Relaxed structures from a DFT study of N2H4 adsorbed on Ru(0001) precovered with 5.9 Cl per nm²

They can include metastable forms and reference structures, such as a clean host or a free molecule. Learned potentials proposed many of the starting structures, and made any amorphous part.

A slab (Cl6H4N2Ru64), relaxed in rev-vdW-DF2 with the first 32 atoms held:
76
Lattice="10.8425 0 0 -5.4212 9.3898 0 0 0 22.5" pbc="T T F"
Ru 0 1.565 6
Ru 2.711 1.565 6
Ru 5.421 1.565 6
Ru 8.132 1.565 6
Ru -1.355 3.912 6
Ru 1.355 3.912 6
Ru 4.066 3.912 6
Ru 6.777 3.912 6
Ru -2.711 6.26 6
Ru 0 6.26 6
Ru 2.711 6.26 6
Ru 5.421 6.26 6
Ru -4.066 8.607 6
Ru -1.355 8.607 6
Ru 1.355 8.607 6
Ru 4.066 8.607 6
Ru 1.355 0.783 8.138
Ru 4.066 0.783 8.138
Ru 6.777 0.783 8.138
Ru 9.487 0.783 8.138
Ru 0 3.13 8.138
Ru 2.711 3.13 8.138
Ru 5.421 3.13 8.138
Ru 8.132 3.13 8.138
Ru -1.355 5.477 8.138
Ru 1.355 5.477 8.138
Ru 4.066 5.477 8.138
Ru 6.777 5.477 8.138
Ru -2.711 7.825 8.138
Ru 0 7.825 8.138
Ru 2.711 7.825 8.138
Ru 5.421 7.825 8.138
Ru 0.003 1.573 10.272
Ru 2.721 1.572 10.285
Ru 5.418 1.552 10.268
Ru 8.128 1.56 10.277
Ru -1.348 3.909 10.267
Ru 1.368 3.9 10.284
Ru 4.064 3.912 10.277
Ru 6.779 3.911 10.271
Ru -2.708 6.255 10.282
Ru -0.003 6.259 10.273
Ru 2.723 6.251 10.265
Ru 5.425 6.26 10.264
Ru -4.059 8.591 10.265
Ru -1.355 8.604 10.267
Ru 1.364 8.609 10.274
Ru 4.065 8.607 10.264
Ru 4.053 0.734 12.332
Ru 1.339 0.779 12.298
Ru 6.768 0.801 12.333
Ru 9.491 0.763 12.318
Ru 5.429 3.082 12.303
Ru 8.153 3.142 12.319
Ru -0.018 3.155 12.332
Ru -1.36 5.457 12.324
Ru 1.372 5.492 12.305
Ru 4.109 5.489 12.341
Ru 6.745 5.484 12.346
Ru -2.689 7.833 12.328
Ru 0.015 7.822 12.318
Ru 2.698 7.808 12.317
Ru 5.415 7.862 12.306
Ru 2.711 3.133 12.364
Cl -1.256 4.017 14.321
Cl 1.449 7.021 14.295
Cl 5.31 9.317 14.297
Cl 6.345 2.127 14.391
N 4.674 5.467 14.442
Cl -1.96 8.888 14.392
N 6.147 5.457 14.462
Cl 2.592 3.137 14.721
H 4.28 4.604 14.873
H 6.47 4.6 14.937
H 4.326 6.284 14.961
H 6.489 6.279 14.975

A slab (Cl6H4N2Ru64), relaxed in rev-vdW-DF2 with the first 32 atoms held:
76
Lattice="10.8425 0 0 -5.4212 9.3898 0 0 0 22.5" pbc="T T F"
Ru 0 1.565 6
Ru 2.711 1.565 6
Ru 5.421 1.565 6
Ru 8.132 1.565 6
Ru -1.355 3.912 6
Ru 1.355 3.912 6
Ru 4.066 3.912 6
Ru 6.777 3.912 6
Ru -2.711 6.26 6
Ru 0 6.26 6
Ru 2.711 6.26 6
Ru 5.421 6.26 6
Ru -4.066 8.607 6
Ru -1.355 8.607 6
Ru 1.355 8.607 6
Ru 4.066 8.607 6
Ru 1.355 0.783 8.138
Ru 4.066 0.783 8.138
Ru 6.777 0.783 8.138
Ru 9.487 0.783 8.138
Ru 0 3.13 8.138
Ru 2.711 3.13 8.138
Ru 5.421 3.13 8.138
Ru 8.132 3.13 8.138
Ru -1.355 5.477 8.138
Ru 1.355 5.477 8.138
Ru 4.066 5.477 8.138
Ru 6.777 5.477 8.138
Ru -2.711 7.825 8.138
Ru 0 7.825 8.138
Ru 2.711 7.825 8.138
Ru 5.421 7.825 8.138
Ru 0.011 1.555 10.273
Ru 2.71 1.569 10.271
Ru 5.43 1.557 10.275
Ru 8.126 1.563 10.267
Ru -1.35 3.92 10.271
Ru 1.361 3.917 10.268
Ru 4.068 3.894 10.268
Ru 6.78 3.906 10.265
Ru -2.702 6.256 10.274
Ru 0 6.258 10.277
Ru 2.706 6.265 10.271
Ru 5.438 6.267 10.274
Ru -4.06 8.608 10.289
Ru -1.35 8.607 10.268
Ru 1.365 8.603 10.263
Ru 4.074 8.604 10.267
Ru 1.39 0.786 12.344
Ru 4.026 0.801 12.315
Ru 6.764 0.76 12.346
Ru 9.487 0.802 12.306
Ru -0.012 3.126 12.309
Ru 5.431 3.137 12.319
Ru 8.148 3.116 12.316
Ru 2.673 3.161 12.333
Ru -1.37 5.497 12.341
Ru 1.36 5.458 12.329
Ru 4.085 5.459 12.285
Ru 6.772 5.451 12.32
Ru -2.701 7.78 12.331
Ru 2.759 7.83 12.315
Ru 5.397 7.848 12.343
Ru 0.038 7.853 12.329
Cl 9.416 2.351 14.293
Cl 5.498 4.557 14.298
Cl 2.791 0.699 14.428
Cl 1.943 4.359 14.405
Cl -2.155 6.47 14.434
Cl 3.973 7.83 14.433
N 0.351 8.361 14.444
N 6.485 0.261 14.46
H 7.391 0.138 14.935
H 0.923 7.653 14.924
H -0.555 8.446 14.931
H 5.921 0.951 14.972

A slab (Cl6H4N2Ru64), relaxed in rev-vdW-DF2 with the first 32 atoms held:
76
Lattice="10.8425 0 0 -5.4212 9.3898 0 0 0 22.5" pbc="T T F"
Ru 0 1.565 6
Ru 2.711 1.565 6
Ru 5.421 1.565 6
Ru 8.132 1.565 6
Ru -1.355 3.912 6
Ru 1.355 3.912 6
Ru 4.066 3.912 6
Ru 6.777 3.912 6
Ru -2.711 6.26 6
Ru 0 6.26 6
Ru 2.711 6.26 6
Ru 5.421 6.26 6
Ru -4.066 8.607 6
Ru -1.355 8.607 6
Ru 1.355 8.607 6
Ru 4.066 8.607 6
Ru 1.355 0.783 8.138
Ru 4.066 0.783 8.138
Ru 6.777 0.783 8.138
Ru 9.487 0.783 8.138
Ru 0 3.13 8.138
Ru 2.711 3.13 8.138
Ru 5.421 3.13 8.138
Ru 8.132 3.13 8.138
Ru -1.355 5.477 8.138
Ru 1.355 5.477 8.138
Ru 4.066 5.477 8.138
Ru 6.777 5.477 8.138
Ru -2.711 7.825 8.138
Ru 0 7.825 8.138
Ru 2.711 7.825 8.138
Ru 5.421 7.825 8.138
Ru 5.433 6.264 10.246
Ru 0.006 1.567 10.285
Ru 2.719 1.566 10.274
Ru 5.42 1.563 10.284
Ru 8.14 1.567 10.27
Ru -1.346 3.902 10.284
Ru 1.347 3.903 10.267
Ru 4.067 3.904 10.267
Ru 6.781 3.907 10.271
Ru -2.702 6.248 10.281
Ru 0.011 6.255 10.268
Ru 2.709 6.253 10.263
Ru -4.065 8.618 10.283
Ru -1.339 8.612 10.273
Ru 1.354 8.602 10.275
Ru 4.075 8.607 10.268
Ru 9.48 0.748 12.32
Ru 1.381 0.789 12.335
Ru 4.036 0.788 12.343
Ru 6.783 0.754 12.318
Ru 5.439 3.123 12.325
Ru 8.091 3.149 12.334
Ru 2.713 3.172 12.339
Ru -1.337 5.487 12.319
Ru 1.388 5.457 12.34
Ru 4.114 5.508 12.288
Ru 6.752 5.489 12.313
Ru -2.697 7.823 12.3
Ru -0.015 7.789 12.335
Ru 2.705 7.833 12.305
Ru 5.422 7.806 12.316
Ru -0.034 3.107 12.354
Cl 5.32 6.327 14.313
Cl -1.096 6.843 14.344
Cl 2.749 9.244 14.291
Cl 2.681 0.45 14.381
Cl 6.689 3.036 14.399
N 2.506 3.73 14.437
N 1.77 5.006 14.438
Cl -0.425 2.89 14.707
H 1.909 3.031 14.915
H 3.396 3.839 14.938
H 0.869 4.832 14.919
H 2.312 5.721 14.939

A slab (Cl6H4N2Ru64), relaxed in rev-vdW-DF2 with the first 32 atoms held:
76
Lattice="10.8425 0 0 -5.4212 9.3898 0 0 0 22.5" pbc="T T F"
Ru 0 1.565 6
Ru 2.711 1.565 6
Ru 5.421 1.565 6
Ru 8.132 1.565 6
Ru -1.355 3.912 6
Ru 1.355 3.912 6
Ru 4.066 3.912 6
Ru 6.777 3.912 6
Ru -2.711 6.26 6
Ru 0 6.26 6
Ru 2.711 6.26 6
Ru 5.421 6.26 6
Ru -4.066 8.607 6
Ru -1.355 8.607 6
Ru 1.355 8.607 6
Ru 4.066 8.607 6
Ru 1.355 0.783 8.138
Ru 4.066 0.783 8.138
Ru 6.777 0.783 8.138
Ru 9.487 0.783 8.138
Ru 0 3.13 8.138
Ru 2.711 3.13 8.138
Ru 5.421 3.13 8.138
Ru 8.132 3.13 8.138
Ru -1.355 5.477 8.138
Ru 1.355 5.477 8.138
Ru 4.066 5.477 8.138
Ru 6.777 5.477 8.138
Ru -2.711 7.825 8.138
Ru 0 7.825 8.138
Ru 2.711 7.825 8.138
Ru 5.421 7.825 8.138
Ru 0.011 1.558 10.272
Ru 2.715 1.561 10.267
Ru 5.431 1.57 10.29
Ru 8.126 1.563 10.27
Ru -1.351 3.908 10.268
Ru 1.353 3.912 10.259
Ru 4.083 3.902 10.27
Ru 6.779 3.907 10.293
Ru -2.713 6.242 10.27
Ru 0.002 6.255 10.258
Ru 2.712 6.268 10.266
Ru 5.429 6.261 10.27
Ru -4.073 8.612 10.281
Ru -1.343 8.614 10.267
Ru 1.365 8.606 10.268
Ru 4.074 8.601 10.285
Ru 6.781 0.744 12.337
Ru 1.396 0.794 12.343
Ru 4.039 0.795 12.328
Ru 9.512 0.8 12.308
Ru -0.011 3.125 12.312
Ru 8.161 3.124 12.328
Ru 2.698 3.151 12.303
Ru -1.351 5.492 12.317
Ru 1.362 5.469 12.305
Ru 4.048 5.483 12.303
Ru 6.751 5.492 12.341
Ru -2.691 7.806 12.288
Ru -0.009 7.801 12.309
Ru 5.428 7.792 12.347
Ru 2.691 7.851 12.337
Ru 5.428 3.124 12.383
Cl -1.248 2.414 14.283
Cl 2.552 4.726 14.296
Cl -1.28 6.937 14.278
Cl 2.732 0.806 14.415
Cl 5.969 6.563 14.411
Cl 2 8.961 14.408
N 5.305 3.171 14.567
H 4.964 4.104 14.833
H 4.564 2.517 14.856
H 6.801 1.988 15.17
H 7.164 3.583 15.159
N 6.437 2.912 15.436

A slab (Cl6H4N2Ru64), relaxed in rev-vdW-DF2 with the first 32 atoms held:
76
Lattice="10.8425 0 0 -5.4212 9.3898 0 0 0 22.5" pbc="T T F"
Ru 0 1.565 6
Ru 2.711 1.565 6
Ru 5.421 1.565 6
Ru 8.132 1.565 6
Ru -1.355 3.912 6
Ru 1.355 3.912 6
Ru 4.066 3.912 6
Ru 6.777 3.912 6
Ru -2.711 6.26 6
Ru 0 6.26 6
Ru 2.711 6.26 6
Ru 5.421 6.26 6
Ru -4.066 8.607 6
Ru -1.355 8.607 6
Ru 1.355 8.607 6
Ru 4.066 8.607 6
Ru 1.355 0.783 8.138
Ru 4.066 0.783 8.138
Ru 6.777 0.783 8.138
Ru 9.487 0.783 8.138
Ru 0 3.13 8.138
Ru 2.711 3.13 8.138
Ru 5.421 3.13 8.138
Ru 8.132 3.13 8.138
Ru -1.355 5.477 8.138
Ru 1.355 5.477 8.138
Ru 4.066 5.477 8.138
Ru 6.777 5.477 8.138
Ru -2.711 7.825 8.138
Ru 0 7.825 8.138
Ru 2.711 7.825 8.138
Ru 5.421 7.825 8.138
Ru 0.016 1.566 10.266
Ru 2.728 1.563 10.282
Ru 5.425 1.561 10.295
Ru 8.124 1.568 10.285
Ru -1.357 3.909 10.259
Ru 1.359 3.911 10.265
Ru 4.066 3.905 10.265
Ru 6.783 3.905 10.282
Ru -2.714 6.256 10.268
Ru 0.015 6.257 10.267
Ru 2.714 6.259 10.279
Ru 5.43 6.261 10.268
Ru -4.058 8.604 10.264
Ru -1.352 8.62 10.274
Ru 1.363 8.608 10.272
Ru 4.068 8.588 10.272
Ru 1.353 0.764 12.313
Ru 6.787 0.751 12.347
Ru 9.508 0.763 12.288
Ru -0.045 3.14 12.303
Ru 5.429 3.143 12.324
Ru 8.163 3.147 12.343
Ru 2.676 3.154 12.339
Ru -1.358 5.496 12.299
Ru 1.37 5.454 12.346
Ru 4.101 5.485 12.307
Ru 6.764 5.474 12.323
Ru -2.697 7.809 12.316
Ru -0.013 7.814 12.309
Ru 2.69 7.837 12.34
Ru 5.44 7.847 12.324
Ru 4.065 0.809 12.37
Cl 5.421 4.77 14.304
Cl -1.393 6.991 14.276
Cl -5.232 9.278 14.301
Cl -1.282 3.101 14.426
N 2.302 3.633 14.448
Cl 2.047 8.959 14.404
N 1.623 4.942 14.464
Cl 4.045 1.073 14.709
H 1.692 2.926 14.879
H 0.717 4.848 14.947
H 3.179 3.667 14.988
H 2.206 5.622 14.968
